Calculated properties

PBEsol on HSE06 geometries gives the lanthanum–vacancy complex (La_Zr–V_O) in monoclinic ZrO2 (charge 0, spin 1/2, on the O site with 3 Zr at a mean 2.09 Å, about C1 symmetry, nucleus: Zr with 6 O at 2.03 to 2.28 Å, with the most spin) (remark: hardly checked against measurements for such a metal; the orbital term is left out, and may be large; the isotropic part lacks core polarization) a Zr-91 spin-dipolar hyperfine constant A_dip (A∥ = A_iso + 2A_dip) of -14.8 MHz.
PBEsol on HSE06 geometries gives the magnesium–vacancy complex (Mg_Hf–V_O) in ordered Hf0.5Zr0.5O2 (space group Pc, No. 7) (polar orthorhombic phase, Hf and Zr in alternate (001) planes, charge +1, spin 1/2, on the O site with 2 Hf and 1 Zr at a mean 2.11 Å, about C1 symmetry, nucleus: Zr with 7 O at 2.10 to 2.22 Å, 2.15 Å from the atom with the most spin) (remark: this charge is never the stable one; the isotropic part lacks core polarization) a Zr-91 spin-dipolar hyperfine constant A_dip (A∥ = A_iso + 2A_dip) of 0.41 MHz.